With MACE-MPA-0+D3(BJ) (machine-learned potential), we obtain for HfTiSi2O8 [Immm, orthorhombic] a formation energy of -3.10 eV per atom.
With PET-OMat-S (machine-learned potential), we obtain for CdMg3ZnTe5 [Pm, monoclinic] a formation energy of -0.71 eV per atom.
Calculations on In2Al2P3As [Pm, monoclinic] with PBEsol yield a formation energy of -0.34 eV per atom.
Calculations on ZnSiN2 [R3m, rhombohedral] with PBE+D3(BJ) (remark: doubtful: it includes the strain energy of another functional's geometry) yield a formation energy of -0.56 eV per atom.
Calculations on CsRb4Ca2As3 [I4/mmm] with PET-OMat-S (machine-learned potential) yield a formation energy of -0.53 eV per atom.
With PBE, we obtain for SrCaIr3O8 [R3m] (remark: doubtful: it includes the strain energy of another functional's geometry) a formation energy of -1.53 eV per atom.
Calculations on TaCrAlC [P-3m1, trigonal] with PBEsol yield a formation energy of -0.35 eV per atom.
With PBE+D3(BJ), we obtain for Se3S5 [Cm, monoclinic] a formation energy of 0.15 eV per atom.